{"compound": "triclinic Ag2Au3In2", "space_group": "P-1", "method": "WC", "remark": "doubtful", "DOS near E_F (about ±0.2 eV) [states/eV per atom]": 0.320}
{"compound": "hexagonal Cu6La2P3(10-10)", "space_group": "P-62m", "system": "12.4 Å slab", "method": "GGA-PBEsol", "remark": "doubtful", "DOS near E_F (about ±0.2 eV) [states/eV per atom]": 0.366}